Computed values

## Al$_{2}$FeNi (Fm$\bar{3}$m)
r²SCAN results
maximum local magnetic moment: 1.50 μB
saturation magnetic polarisation J$_{s}$: 0.00 T
absolute value of the spin polarization at E$_{F}$: 0.00 %
ferromagnetic stabilization energy relative to the lowest competing magnetic order: -107.2 meV per magnetic atom